Relaxed structures from a DFT study of Si substituting for Ta at the (10-11) twin boundary in WC-type TaN

They can include metastable forms and reference structures, such as a clean host or a free molecule. Learned potentials proposed many of the starting structures, and made any amorphous part.

A slab (N128SiTa127, net moment 5.7 μB), relaxed in r2SCAN with the first 32 atoms held:
256
Lattice="5.873 7.6913 0 -5.873 7.6913 0 0 0 42.07" pbc="T T F"
Ta -0.737 2.709 19.839
Ta -2.205 6.555 19.839
Ta 0.731 6.555 19.839
Ta 3.668 6.555 19.839
Ta -3.673 10.4 19.839
Ta -0.737 10.4 19.839
Ta 2.2 10.4 19.839
Ta 0.731 14.246 19.839
N -2.205 4.245 19.977
N 0.731 4.245 19.977
N -3.673 8.09 19.977
N -0.737 8.091 19.977
N 2.2 8.091 19.977
N 5.136 8.091 19.977
N -2.205 11.936 19.977
N 0.731 11.936 19.977
Ta -2.205 4.773 21.974
Ta 0.731 4.772 21.974
Ta -3.673 8.618 21.974
Ta -0.737 8.618 21.974
Ta 2.2 8.618 21.974
Ta 5.136 8.618 21.974
Ta -2.205 12.463 21.974
Ta 0.731 12.464 21.974
N -0.737 3.066 22.296
N 2.2 3.066 22.296
N -5.142 6.912 22.296
N -2.205 6.911 22.296
N 0.731 6.911 22.296
N 3.668 6.912 22.296
N -0.737 10.757 22.296
N 2.2 10.757 22.296
Si -0.736 2.225 6.077
Ta 2.037 2.996 6.503
Ta -5.13 6.729 6.499
Ta 3.657 6.728 6.499
Ta -2.23 6.779 6.495
Ta 0.758 6.779 6.496
Ta -0.736 10.648 6.495
Ta 2.363 10.687 6.503
N -2.292 4.74 6.816
N 0.82 4.739 6.816
N 5.136 8.267 6.824
N -3.72 8.446 6.824
N 2.247 8.446 6.824
N -0.736 8.493 6.812
N -2.211 12.298 6.822
N 0.739 12.297 6.822
Ta 0.703 1.263 8.346
Ta -0.736 5.043 8.285
Ta -2.225 8.958 8.321
Ta 0.752 8.958 8.321
Ta 3.698 8.954 8.346
Ta -3.683 5.109 8.367
Ta 2.211 5.109 8.367
Ta -0.736 12.778 8.366
N 2.174 2.908 8.64
N -2.205 6.758 8.639
N 0.732 6.758 8.639
N -0.736 10.593 8.633
N 2.226 10.599 8.64
N -5.144 6.742 8.666
N 3.672 6.742 8.666
N -0.736 2.912 8.793
Ta -0.737 7.251 10.24
Ta -2.189 3.411 10.272
Ta 0.716 3.411 10.272
Ta -3.675 7.264 10.262
Ta 2.202 7.264 10.262
Ta 5.137 7.261 10.268
Ta -2.208 11.1 10.264
Ta 0.735 11.1 10.264
N 0.733 1.207 10.584
N -3.673 5.062 10.592
N -0.736 5.061 10.568
N 2.2 5.062 10.592
N -2.204 8.902 10.565
N 0.731 8.902 10.565
N 3.667 8.898 10.584
N -0.736 12.743 10.588
Ta -0.737 1.728 12.178
Ta -2.204 5.578 12.166
Ta 0.731 5.578 12.166
Ta 3.667 5.575 12.171
Ta -3.673 9.422 12.168
Ta -0.737 9.419 12.161
Ta 2.2 9.422 12.168
Ta 0.733 13.267 12.171
N -2.204 3.374 12.495
N 0.731 3.374 12.495
N -3.673 7.218 12.49
N -0.737 7.22 12.478
N 2.2 7.218 12.49
N 5.137 7.215 12.492
N -2.205 11.062 12.489
N 0.732 11.062 12.489
Ta -0.737 3.894 14.08
Ta 2.199 3.893 14.079
Ta -5.141 7.738 14.08
Ta -2.204 7.739 14.076
Ta 0.731 7.739 14.076
Ta 3.668 7.738 14.08
Ta -0.737 11.583 14.078
Ta 2.201 11.584 14.079
N -0.737 1.688 14.4
N -2.204 5.536 14.396
N 0.731 5.536 14.396
N 3.668 5.534 14.397
N -3.673 9.38 14.397
N -0.737 9.38 14.393
N 2.2 9.38 14.397
N 0.732 13.225 14.397
Ta 0.732 2.212 15.987
Ta -3.673 6.057 15.986
Ta -0.737 6.058 15.985
Ta 2.199 6.057 15.986
Ta -2.205 9.902 15.986
Ta 0.731 9.902 15.986
Ta 3.668 9.903 15.987
Ta -0.737 13.748 15.986
N -0.737 3.85 16.306
N 2.2 3.849 16.305
N -5.141 7.695 16.306
N -2.205 7.695 16.304
N 0.731 7.695 16.304
N 3.668 7.695 16.306
N -0.737 11.54 16.305
N 2.2 11.54 16.305
Ta -2.205 4.365 17.898
Ta 0.732 4.365 17.898
Ta -3.673 8.21 17.898
Ta -0.737 8.21 17.897
Ta 2.2 8.21 17.898
Ta 5.136 8.21 17.898
Ta -2.205 12.056 17.898
Ta 0.732 12.055 17.898
N 0.732 2.168 18.232
N -3.673 6.013 18.232
N -0.737 6.014 18.232
N 2.2 6.013 18.232
N -2.205 9.859 18.231
N 0.731 9.859 18.231
N 3.668 9.859 18.232
N -0.737 13.704 18.232
Ta 0.732 2.603 23.875
Ta -3.673 6.449 23.875
Ta -0.737 6.449 23.875
Ta 2.2 6.449 23.875
Ta -2.205 10.295 23.875
Ta 0.731 10.295 23.875
Ta 3.668 10.295 23.875
Ta -0.737 14.14 23.875
N -2.205 4.807 24.224
N 0.731 4.806 24.224
N 3.668 4.806 24.224
N -3.673 8.652 24.224
N -0.737 8.652 24.224
N 2.2 8.652 24.224
N 5.136 8.652 24.224
N 0.731 12.498 24.224
Ta -0.737 4.291 25.799
Ta 2.2 4.291 25.799
Ta -5.141 8.137 25.799
Ta -2.205 8.137 25.799
Ta 0.732 8.137 25.799
Ta 3.668 8.137 25.799
Ta -0.737 11.982 25.799
Ta 2.2 11.982 25.799
N 0.732 2.65 26.115
N -3.673 6.496 26.115
N -0.737 6.496 26.115
N 2.2 6.496 26.115
N -2.205 10.341 26.115
N 0.732 10.341 26.115
N 3.668 10.342 26.115
N -0.737 14.187 26.115
Ta -0.737 2.131 27.706
Ta -2.205 5.976 27.706
Ta 0.732 5.976 27.706
Ta 3.668 5.976 27.706
Ta -3.673 9.822 27.706
Ta -0.737 9.822 27.706
Ta 2.2 9.822 27.706
Ta 0.732 13.668 27.706
N -0.737 4.333 28.024
N 2.2 4.333 28.024
N -5.141 8.179 28.025
N -2.205 8.179 28.024
N 0.732 8.179 28.024
N 3.668 8.179 28.025
N -0.737 12.025 28.025
N 2.2 12.025 28.024
Ta -2.205 3.814 29.615
Ta 0.732 3.814 29.615
Ta -3.673 7.66 29.615
Ta -0.736 7.66 29.615
Ta 2.2 7.66 29.615
Ta 5.137 7.66 29.615
Ta -2.205 11.505 29.615
Ta 0.732 11.505 29.615
N -0.736 2.172 29.932
N -2.205 6.018 29.931
N 0.732 6.018 29.931
N 3.668 6.018 29.931
N -3.673 9.863 29.932
N -0.736 9.863 29.932
N 2.2 9.863 29.932
N 0.732 13.709 29.931
Ta 0.732 1.65 31.523
Ta -3.673 5.494 31.522
Ta -0.736 5.494 31.521
Ta 2.201 5.494 31.522
Ta -2.204 9.341 31.523
Ta 0.732 9.341 31.523
Ta 3.668 9.341 31.523
Ta -0.736 13.186 31.521
N -2.205 3.859 31.839
N 0.733 3.859 31.839
N -3.673 7.706 31.837
N -0.736 7.706 31.836
N 2.201 7.706 31.837
N 5.137 7.706 31.836
N -2.205 11.55 31.839
N 0.733 11.55 31.839
Ta -0.736 3.342 33.441
Ta 2.201 3.344 33.444
Ta -5.14 7.189 33.438
Ta -2.206 7.187 33.437
Ta 0.735 7.188 33.437
Ta 3.668 7.189 33.438
Ta -0.736 11.032 33.441
Ta 2.2 11.036 33.444
N -3.674 5.542 33.749
N -0.735 5.541 33.746
N 2.202 5.542 33.749
N -0.736 13.233 33.745
N 0.734 1.696 33.757
N -2.204 9.385 33.757
N 0.733 9.386 33.757
N 3.668 9.388 33.757
Ta -0.735 1.093 35.319
Ta -2.198 4.953 35.316
Ta 0.73 4.954 35.317
Ta 3.677 4.956 35.319
Ta -3.67 8.791 35.328
Ta -0.735 8.775 35.318
Ta 2.2 8.792 35.328
Ta 0.723 12.647 35.319
N -0.735 3.519 35.574
N 2.203 3.523 35.581
N -5.139 7.345 35.57
N -2.208 7.337 35.568
N 0.738 7.339 35.568
N 3.668 7.347 35.571
N -0.736 11.207 35.568
N 2.2 11.218 35.583

A slab (N128SiTa127, net moment 6.9 μB), relaxed in r2SCAN with the first 32 atoms held:
256
Lattice="5.873 7.6913 0 -5.873 7.6913 0 0 0 42.07" pbc="T T F"
Ta -0.737 2.709 19.839
Ta -2.205 6.555 19.839
Ta 0.731 6.555 19.839
Ta 3.668 6.555 19.839
Ta -3.673 10.4 19.839
Ta -0.737 10.4 19.839
Ta 2.2 10.4 19.839
Ta 0.731 14.246 19.839
N -2.205 4.245 19.977
N 0.731 4.245 19.977
N -3.673 8.09 19.977
N -0.737 8.091 19.977
N 2.2 8.091 19.977
N 5.136 8.091 19.977
N -2.205 11.936 19.977
N 0.731 11.936 19.977
Ta -2.205 4.773 21.974
Ta 0.731 4.772 21.974
Ta -3.673 8.618 21.974
Ta -0.737 8.618 21.974
Ta 2.2 8.618 21.974
Ta 5.136 8.618 21.974
Ta -2.205 12.463 21.974
Ta 0.731 12.464 21.974
N -0.737 3.066 22.296
N 2.2 3.066 22.296
N -5.142 6.912 22.296
N -2.205 6.911 22.296
N 0.731 6.911 22.296
N 3.668 6.912 22.296
N -0.737 10.757 22.296
N 2.2 10.757 22.296
Ta -0.738 2.937 6.5
Ta 2.199 2.937 6.5
Ta -5.142 6.783 6.5
Ta -2.206 6.783 6.5
Ta 0.731 6.783 6.5
Ta 3.667 6.783 6.5
Ta -0.738 10.629 6.5
Ta 2.199 10.629 6.5
N -2.206 4.611 6.814
N 0.731 4.611 6.814
N -3.674 8.456 6.814
N -0.738 8.457 6.814
N 2.199 8.456 6.814
N 5.136 8.457 6.814
N -2.206 12.302 6.814
N 0.731 12.302 6.814
Ta 0.731 1.246 8.35
Ta -3.674 5.092 8.35
Ta -0.738 5.092 8.35
Ta 2.199 5.092 8.35
Ta -2.206 8.938 8.35
Ta 0.731 8.938 8.35
Ta 3.667 8.938 8.35
Ta -0.738 12.783 8.35
N -0.737 2.897 8.647
N 2.199 2.896 8.647
N -5.142 6.742 8.647
N -2.206 6.742 8.647
N 0.731 6.742 8.647
N 3.667 6.742 8.647
N -0.737 10.588 8.647
N 2.199 10.588 8.647
Ta -2.206 3.409 10.267
Ta 0.731 3.409 10.267
Ta -3.674 7.255 10.267
Ta -0.737 7.255 10.267
Ta 2.199 7.255 10.267
Ta 5.136 7.255 10.267
Ta -2.206 11.101 10.267
Ta 0.731 11.101 10.267
N 0.731 1.207 10.58
N -3.674 5.053 10.58
N -0.737 5.053 10.58
N 2.199 5.053 10.58
N -2.205 8.899 10.58
N 0.731 8.899 10.58
N 3.667 8.899 10.58
N -0.737 12.744 10.58
Ta -0.737 1.728 12.171
Ta -2.205 5.574 12.171
Ta 0.731 5.574 12.171
Ta 3.668 5.574 12.171
Ta -3.674 9.419 12.171
Ta -0.737 9.419 12.171
Ta 2.199 9.419 12.171
Ta 0.731 13.265 12.171
N -2.205 3.37 12.488
N 0.731 3.37 12.488
N -3.674 7.216 12.488
N -0.737 7.216 12.488
N 2.199 7.216 12.488
N 5.136 7.216 12.488
N -2.205 11.062 12.488
N 0.731 11.062 12.488
Ta -0.737 3.892 14.08
Ta 2.199 3.892 14.08
Ta -5.142 7.738 14.08
Ta -2.205 7.738 14.08
Ta 0.731 7.738 14.08
Ta 3.668 7.738 14.08
Ta -0.737 11.583 14.08
Ta 2.2 11.583 14.08
N -0.737 1.688 14.395
N -2.205 5.534 14.395
N 0.731 5.534 14.395
N 3.668 5.534 14.395
N -3.674 9.379 14.395
N -0.737 9.379 14.395
N 2.2 9.379 14.395
N 0.731 13.225 14.395
Ta 0.731 2.211 15.987
Ta -3.673 6.057 15.987
Ta -0.737 6.057 15.987
Ta 2.2 6.057 15.987
Ta -2.205 9.902 15.987
Ta 0.731 9.902 15.987
Ta 3.668 9.902 15.987
Ta -0.737 13.748 15.987
N -0.737 3.849 16.304
N 2.2 3.849 16.304
N -5.142 7.694 16.304
N -2.205 7.694 16.304
N 0.731 7.694 16.304
N 3.668 7.694 16.304
N -0.737 11.54 16.304
N 2.2 11.54 16.304
Ta -2.205 4.364 17.898
Ta 0.731 4.364 17.899
Ta -3.673 8.21 17.898
Ta -0.737 8.21 17.898
Ta 2.2 8.21 17.898
Ta 5.136 8.21 17.898
Ta -2.205 12.056 17.898
Ta 0.731 12.056 17.899
N 0.732 2.167 18.23
N -3.673 6.013 18.23
N -0.737 6.013 18.23
N 2.2 6.013 18.23
N -2.205 9.859 18.23
N 0.731 9.859 18.23
N 3.668 9.859 18.23
N -0.737 13.704 18.23
Ta 0.731 2.603 23.875
Ta -3.673 6.449 23.875
Ta -0.737 6.449 23.875
Ta 2.2 6.449 23.875
Ta -2.205 10.294 23.875
Ta 0.731 10.294 23.875
Ta 3.668 10.294 23.875
Ta -0.737 14.14 23.875
N -2.205 4.806 24.223
N 0.732 4.806 24.223
N 3.668 4.806 24.223
N -3.673 8.652 24.223
N -0.737 8.652 24.223
N 2.2 8.652 24.223
N 5.136 8.652 24.223
N 0.731 12.498 24.223
Ta -0.736 4.291 25.799
Ta 2.2 4.29 25.799
Ta -5.141 8.137 25.799
Ta -2.205 8.137 25.799
Ta 0.731 8.136 25.799
Ta 3.668 8.136 25.799
Ta -0.737 11.982 25.799
Ta 2.2 11.982 25.798
N 0.732 2.65 26.114
N -3.673 6.496 26.113
N -0.736 6.495 26.114
N 2.2 6.495 26.114
N -2.205 10.341 26.114
N 0.731 10.341 26.113
N 3.668 10.341 26.113
N -0.737 14.187 26.114
Ta -0.736 2.13 27.705
Ta -2.205 5.976 27.705
Ta 0.732 5.974 27.706
Ta 3.668 5.974 27.706
Ta -3.673 9.822 27.707
Ta -0.737 9.822 27.705
Ta 2.2 9.821 27.704
Ta 0.732 13.668 27.705
N -0.735 4.333 28.024
N 2.2 4.332 28.025
N -5.14 8.179 28.024
N -2.206 8.179 28.024
N 0.732 8.178 28.022
N 3.669 8.178 28.022
N -0.738 12.024 28.024
N 2.2 12.024 28.022
Ta -2.203 3.813 29.612
Ta 0.734 3.812 29.619
Ta -3.673 7.66 29.615
Ta -0.737 7.66 29.613
Ta 2.2 7.656 29.613
Ta 5.138 7.66 29.613
Ta -2.207 11.503 29.619
Ta 0.731 11.505 29.612
N -0.735 2.172 29.929
N -2.205 6.018 29.928
N 0.735 6.014 29.935
N 3.665 6.014 29.935
N -3.673 9.864 29.932
N -0.737 9.863 29.929
N 2.2 9.861 29.924
N 0.733 13.709 29.928
Ta 0.729 1.654 31.533
Ta -3.672 5.497 31.521
Ta -0.74 5.499 31.52
Ta 2.2 5.486 31.537
Ta -2.201 9.345 31.533
Ta 0.734 9.335 31.511
Ta 3.667 9.335 31.511
Ta -0.732 13.19 31.52
N -2.203 3.855 31.825
N -3.673 7.7 31.85
N -0.737 7.704 31.827
N 2.201 7.7 31.832
N 5.138 7.703 31.827
N 0.731 11.546 31.825
N 0.745 3.851 31.856
N -2.217 11.542 31.856
Ta -0.732 3.336 33.427
Ta -5.12 7.191 33.446
Ta -2.224 7.19 33.446
Ta 0.725 7.199 33.428
Ta 3.677 7.199 33.428
Ta -0.74 11.027 33.426
Ta 2.201 11.019 33.42
Ta 2.201 3.3 33.507
N 0.658 1.728 33.684
N -3.672 5.522 33.737
N -0.752 5.55 33.71
N 2.2 5.567 33.722
N -2.129 9.42 33.684
N -0.72 13.241 33.71
N 0.721 9.381 33.763
N 3.68 9.381 33.763
Ta -0.667 1.078 35.312
Ta -2.207 4.894 35.319
Ta 0.677 5.011 35.332
Ta 3.724 5.011 35.333
Ta -0.805 8.77 35.312
Ta 2.201 8.81 35.312
Ta 0.736 12.585 35.319
N -0.719 3.522 35.567
N -5.196 7.088 35.63
N -2.148 7.087 35.63
N 0.705 7.363 35.551
N 3.697 7.363 35.552
N -0.753 11.213 35.566
N 2.201 11.164 35.564
Si -3.671 7.997 35.695
N 2.201 3.973 35.841

A slab (N128SiTa127, net moment 8.9 μB), relaxed in r2SCAN with the first 32 atoms held:
256
Lattice="5.873 7.6913 0 -5.873 7.6913 0 0 0 42.07" pbc="T T F"
Ta -0.737 2.709 19.839
Ta -2.205 6.555 19.839
Ta 0.731 6.555 19.839
Ta 3.668 6.555 19.839
Ta -3.673 10.4 19.839
Ta -0.737 10.4 19.839
Ta 2.2 10.4 19.839
Ta 0.731 14.246 19.839
N -2.205 4.245 19.977
N 0.731 4.245 19.977
N -3.673 8.09 19.977
N -0.737 8.091 19.977
N 2.2 8.091 19.977
N 5.136 8.091 19.977
N -2.205 11.936 19.977
N 0.731 11.936 19.977
Ta -2.205 4.773 21.974
Ta 0.731 4.772 21.974
Ta -3.673 8.618 21.974
Ta -0.737 8.618 21.974
Ta 2.2 8.618 21.974
Ta 5.136 8.618 21.974
Ta -2.205 12.463 21.974
Ta 0.731 12.464 21.974
N -0.737 3.066 22.296
N 2.2 3.066 22.296
N -5.142 6.912 22.296
N -2.205 6.911 22.296
N 0.731 6.911 22.296
N 3.668 6.912 22.296
N -0.737 10.757 22.296
N 2.2 10.757 22.296
Ta -0.738 2.937 6.5
Ta 2.199 2.937 6.5
Ta -5.143 6.783 6.5
Ta -2.206 6.783 6.5
Ta 0.73 6.783 6.5
Ta 3.667 6.783 6.5
Ta -0.738 10.629 6.5
Ta 2.199 10.629 6.5
N -2.206 4.611 6.814
N 0.731 4.611 6.814
N -3.674 8.457 6.814
N -0.738 8.457 6.814
N 2.199 8.457 6.814
N 5.135 8.457 6.814
N -2.206 12.302 6.814
N 0.731 12.302 6.814
Ta 0.731 1.246 8.35
Ta -3.674 5.092 8.35
Ta -0.738 5.092 8.35
Ta 2.199 5.092 8.35
Ta -2.206 8.938 8.35
Ta 0.731 8.938 8.35
Ta 3.667 8.938 8.35
Ta -0.738 12.783 8.35
N -0.738 2.897 8.647
N 2.199 2.897 8.647
N -5.142 6.742 8.647
N -2.206 6.742 8.647
N 0.731 6.742 8.647
N 3.667 6.742 8.647
N -0.738 10.588 8.647
N 2.199 10.588 8.647
Ta -2.206 3.409 10.267
Ta 0.731 3.409 10.267
Ta -3.674 7.255 10.267
Ta -0.738 7.255 10.267
Ta 2.199 7.255 10.267
Ta 5.136 7.255 10.267
Ta -2.206 11.101 10.267
Ta 0.731 11.101 10.267
N 0.731 1.207 10.579
N -3.674 5.053 10.579
N -0.737 5.053 10.579
N 2.199 5.053 10.579
N -2.206 8.899 10.579
N 0.731 8.899 10.579
N 3.667 8.899 10.579
N -0.737 12.744 10.579
Ta -0.737 1.728 12.171
Ta -2.206 5.574 12.171
Ta 0.731 5.574 12.171
Ta 3.667 5.574 12.171
Ta -3.674 9.419 12.171
Ta -0.737 9.419 12.171
Ta 2.199 9.419 12.171
Ta 0.731 13.265 12.171
N -2.205 3.37 12.488
N 0.731 3.37 12.488
N -3.674 7.216 12.488
N -0.737 7.216 12.488
N 2.199 7.216 12.488
N 5.136 7.216 12.488
N -2.205 11.062 12.488
N 0.731 11.062 12.488
Ta -0.737 3.892 14.08
Ta 2.199 3.892 14.08
Ta -5.142 7.738 14.08
Ta -2.205 7.738 14.08
Ta 0.731 7.738 14.08
Ta 3.668 7.738 14.08
Ta -0.737 11.583 14.08
Ta 2.199 11.583 14.08
N -0.737 1.688 14.395
N -2.205 5.534 14.395
N 0.731 5.534 14.395
N 3.668 5.534 14.395
N -3.674 9.379 14.395
N -0.737 9.379 14.395
N 2.199 9.379 14.395
N 0.731 13.225 14.395
Ta 0.731 2.211 15.987
Ta -3.674 6.057 15.987
Ta -0.737 6.057 15.987
Ta 2.199 6.057 15.987
Ta -2.205 9.902 15.987
Ta 0.731 9.902 15.987
Ta 3.668 9.902 15.987
Ta -0.737 13.748 15.987
N -0.737 3.849 16.304
N 2.2 3.849 16.304
N -5.142 7.694 16.304
N -2.205 7.694 16.304
N 0.731 7.694 16.304
N 3.668 7.694 16.304
N -0.737 11.54 16.304
N 2.199 11.54 16.304
Ta -2.205 4.364 17.898
Ta 0.731 4.364 17.899
Ta -3.673 8.21 17.898
Ta -0.737 8.21 17.898
Ta 2.2 8.21 17.898
Ta 5.136 8.21 17.898
Ta -2.205 12.056 17.898
Ta 0.731 12.056 17.899
N 0.732 2.167 18.23
N -3.673 6.013 18.23
N -0.737 6.013 18.23
N 2.2 6.013 18.23
N -2.205 9.859 18.23
N 0.731 9.859 18.23
N 3.668 9.859 18.23
N -0.737 13.704 18.23
Ta 0.732 2.603 23.875
Ta -3.674 6.449 23.874
Ta -0.737 6.449 23.875
Ta 2.2 6.449 23.875
Ta -2.205 10.295 23.875
Ta 0.731 10.295 23.874
Ta 3.668 10.295 23.875
Ta -0.737 14.14 23.875
N -2.205 4.807 24.223
N 0.732 4.807 24.223
N 3.668 4.807 24.223
N -3.673 8.653 24.223
N -0.737 8.652 24.223
N 2.2 8.652 24.223
N 5.136 8.652 24.223
N 0.731 12.498 24.223
Ta -0.736 4.291 25.799
Ta 2.2 4.291 25.8
Ta -5.142 8.138 25.798
Ta -2.205 8.137 25.798
Ta 0.732 8.137 25.799
Ta 3.668 8.137 25.799
Ta -0.737 11.983 25.798
Ta 2.2 11.983 25.797
N 0.732 2.651 26.115
N -3.673 6.496 26.113
N -0.736 6.496 26.114
N 2.2 6.495 26.115
N -2.206 10.342 26.115
N 0.731 10.342 26.113
N 3.669 10.342 26.114
N -0.737 14.188 26.114
Ta -0.735 2.131 27.706
Ta -2.204 5.977 27.703
Ta 0.733 5.975 27.708
Ta 3.667 5.975 27.707
Ta -3.674 9.823 27.708
Ta -0.739 9.822 27.705
Ta 2.2 9.823 27.703
Ta 0.731 13.669 27.703
N -0.733 4.333 28.024
N 2.2 4.333 28.028
N -5.141 8.18 28.025
N -2.206 8.18 28.023
N 0.732 8.179 28.022
N 3.669 8.179 28.024
N -0.74 12.025 28.023
N 2.2 12.026 28.02
Ta -2.2 3.815 29.609
Ta 0.735 3.811 29.623
Ta -3.674 7.661 29.612
Ta -0.736 7.66 29.611
Ta 2.201 7.66 29.614
Ta 5.137 7.66 29.615
Ta -2.209 11.503 29.621
Ta 0.728 11.507 29.607
N -0.728 2.173 29.934
N -2.202 6.018 29.926
N 0.737 6.015 29.937
N 3.665 6.015 29.937
N -3.675 9.865 29.939
N -0.745 9.864 29.928
N 2.202 9.867 29.921
N 0.729 13.71 29.926
Ta 0.728 1.652 31.547
Ta -3.673 5.493 31.505
Ta -0.728 5.494 31.521
Ta 2.202 5.496 31.545
Ta -2.206 9.339 31.533
Ta 0.732 9.351 31.506
Ta 3.67 9.354 31.515
Ta -0.744 13.183 31.521
N -2.19 3.858 31.828
N -3.676 7.701 31.836
N -0.735 7.697 31.827
N 2.205 7.709 31.828
N 5.137 7.697 31.837
N 0.722 11.55 31.82
N 0.737 3.849 31.873
N -2.218 11.542 31.861
Ta -5.13 7.159 33.428
Ta -2.205 7.162 33.425
Ta 0.725 7.249 33.425
Ta 3.688 7.244 33.438
Ta -0.746 11.012 33.448
Ta 2.197 11.031 33.399
Ta -0.734 3.343 33.471
Ta 2.195 3.314 33.507
N 0.661 1.719 33.735
N -3.675 5.525 33.691
N -0.709 5.563 33.695
N -2.144 9.394 33.705
N 0.757 9.425 33.688
N 3.637 9.434 33.694
N -0.753 13.232 33.713
N 2.205 5.603 33.766
Ta -2.241 4.936 35.301
Ta 0.756 5.125 35.321
Ta 3.69 5.081 35.322
Ta 2.211 8.849 35.295
Ta 0.689 12.596 35.312
Ta -0.35 0.89 35.435
Ta -1.087 8.655 35.392
N -5.234 6.99 35.574
N -2.077 6.997 35.565
N 0.705 7.538 35.593
N 3.707 7.539 35.609
N 2.188 11.147 35.575
N -0.8 11.246 35.572
N 2.192 3.686 35.676
N -0.685 3.766 35.659
Si -3.678 9.688 36.188
